| crystal | case | theory | remark | result |
|---|---|---|---|---|
| an O vacancy in amorphous In-Ga-Zn oxide (In:Ga:Zn = 1:1:4) | Fermi level at the conduction band minimum, against ½O2 | DD-PBE0 | a learned potential made the glass; not checked against measurements | sample-to-sample standard deviation of E_form at the most favourable site, charge state +2 0.20 eV |
| interstitial H in amorphous In-Sn oxide (In:Sn = 9:1) | Fermi level at the conduction band minimum, against ½H2 | DFT-HSE06 | a learned potential made the glass; not checked against measurements | sample-to-sample standard deviation of E_form at the most favourable site, charge state +1 0.20 eV; standard deviation across samples of the formation energy at the most stable site in charge state -1 (hydride only for charge -1) 0.18 eV |
| interstitial H in amorphous In-Hf-Zn oxide (In:Hf:Zn = 3:1:2) | Fermi level at the conduction band minimum, against ½H2 | HISS | a learned potential made the glass; not checked against measurements | sample-to-sample standard deviation of E_form at the most favourable site, charge state +1 0.19 eV; standard deviation across samples of the formation energy at the most stable site in charge state -1 (hydride only for charge -1) 0.24 eV |